Computed values

amorphous InGaZnO4 (cooled at 3 K/ps), Ga atom (neighbours O at 1.83, 1.84, 1.84 and 1.92 Å; nearest metal Zn at 3.16 Å; 2.75 Å from the defect) at interstitial H (charge 0; as H on metal; nearest metals Zn at 1.8 Å, Ga at 2.7 Å, Zn at 2.8 Å, Ga at 3.1 Å and Ga at 3.2 Å); r²SCAN (remark: a learned potential made the glass; this form is never the stable one in HSE06); site-projected s spin magnetisation (PAW sphere) -0.001 electrons; p-orbital spin population in the atom's PAW sphere -0.002 electrons; d-projected spin population within the atomic PAW sphere 0.000 electrons